gaseous Co(O)H, name: hydridooxocobalt / ωB97M-V without VV10//ωB97X-D3(BJ) / total dipole moment 0.82 D
gaseous Ti(C12H26N2O2)(OiPr)2 (C12H26N2O2 has SMILES CN(CCN(C)CC(C)(C)[O-])CC(C)(C)[O-]), from the crystal with space group P-1, 2 formula units per primitive cell / rev-vdW-DF2 / total dipole moment 4.14 D / mean Ti–O bond distance 1.883 Å / mean Ti–N bond distance 2.352 Å
an isolated pair of neutral B and Se atoms, lowest electronic state found, positive if the Se end is positive / scalar-relativistic r²SCAN / dipole at 0.1 Å internuclear separation 1.72 D / dipole at 0.125 Å internuclear separation 1.52 D / dipole at 0.15 Å internuclear separation 1.22 D / dipole at 0.2 Å internuclear separation 0.65 D / dipole at 0.25 Å internuclear separation 0.50 D / dipole at 0.3 Å internuclear separation 0.48 D
gaseous [BMe2(NEt2)]2 / PBE0-D3(BJ) / permanent dipole moment 0.83 D / HOMO energy level -7.10 eV / calculated HOMO–LUMO gap 6.86 eV / E$_{ZPVE}$ 1168.4 kJ mol⁻¹ / molar entropy under standard conditions of pressure, 298 K 566 J/(mol K) / harmonic wavenumber of the strongest infrared band 1028 1/cm
an isolated pair of neutral H and Ni atoms, lowest electronic state found, positive if the Ni end is positive / scalar-relativistic r²SCAN / dipole at 0.6 Å internuclear separation 1.20 D / dipole at 0.7 Å internuclear separation 1.32 D / dipole at 0.8 Å internuclear separation 1.43 D / dipole at 0.9 Å internuclear separation 1.55 D / dipole at 1 Å internuclear separation 1.65 D / dipole at 1.1 Å internuclear separation 1.75 D
an isolated pair of neutral Li and V atoms, lowest electronic state found, positive if the V end is positive / scalar-relativistic r²SCAN / dipole at 0.07 Å internuclear separation 1.17 D / dipole at 0.1 Å internuclear separation 1.19 D / dipole at 0.125 Å internuclear separation 0.87 D / dipole at 0.15 Å internuclear separation 0.74 D / dipole at 0.2 Å internuclear separation 0.57 D / dipole at 0.25 Å internuclear separation 0.49 D
gaseous [Y(OiPr)3]2 / PBE0-D3(BJ) / permanent dipole moment 0.21 D / HOMO energy level -6.98 eV / calculated HOMO–LUMO gap 6.41 eV / E$_{ZPVE}$ 1538.3 kJ mol⁻¹ / molar entropy under standard conditions of pressure, 298 K 992 J/(mol K) / harmonic wavenumber of the strongest infrared band 1210 1/cm
gaseous Zn(OSiMe3), name: (trimethylsiloxo)zinc / ωB97M-V without VV10//ωB97X-D3(BJ) / total dipole moment 1.75 D
gaseous InCpMe2 / PBE0-D3(BJ) / permanent dipole moment 1.85 D / HOMO energy level -6.24 eV / calculated HOMO–LUMO gap 5.49 eV / E$_{ZPVE}$ 403.9 kJ mol⁻¹ / molar entropy under standard conditions of pressure, 298 K 432 J/(mol K) / harmonic wavenumber of the strongest infrared band 746 1/cm
gaseous CoCp(CNMe), name: (cyclopentadienyl)(methyl isocyanide)cobalt / ωB97M-V without VV10//ωB97X-D3(BJ) / total dipole moment 5.38 D
gaseous BCl / PBE0-D3(BJ) / permanent dipole moment 1.61 D / HOMO energy level -7.47 eV / calculated HOMO–LUMO gap 5.53 eV / E$_{ZPVE}$ 5.1 kJ mol⁻¹ / molar entropy under standard conditions of pressure, 298 K 213 J/(mol K) / harmonic wavenumber of the strongest infrared band 844 1/cm
gaseous In(NH2)3 / PBE0-D3(BJ) / permanent dipole moment 2.71 D / HOMO energy level -6.85 eV / calculated HOMO–LUMO gap 5.72 eV / E$_{ZPVE}$ 196.4 kJ mol⁻¹ / molar entropy under standard conditions of pressure, 298 K 353 J/(mol K) / harmonic wavenumber of the strongest infrared band 433 1/cm
gaseous Ga(SiF2CH3)(CH3)2 / ωB97X-D3(BJ) / permanent dipole moment 2.52 D
an isolated pair of neutral Mn and La atoms, lowest electronic state found, positive if the La end is positive / scalar-relativistic r²SCAN / dipole at 0.7 Å internuclear separation -0.21 D / dipole at 0.8 Å internuclear separation 1.60 D / dipole at 0.9 Å internuclear separation 2.61 D / dipole at 1 Å internuclear separation 1.59 D / dipole at 1.1 Å internuclear separation 0.53 D / dipole at 1.2 Å internuclear separation 0.82 D
gaseous BF3(NHMe2) / PBE0-D3(BJ) / permanent dipole moment 6.18 D / HOMO energy level -9.72 eV / calculated HOMO–LUMO gap 9.13 eV / E$_{ZPVE}$ 288.2 kJ mol⁻¹ / molar entropy under standard conditions of pressure, 298 K 357 J/(mol K) / harmonic wavenumber of the strongest infrared band 904 1/cm
gaseous BF3(py), name: trifluoro(pyridine)boron / ωB97M-V without VV10//ωB97X-D3(BJ) / total dipole moment 8.15 D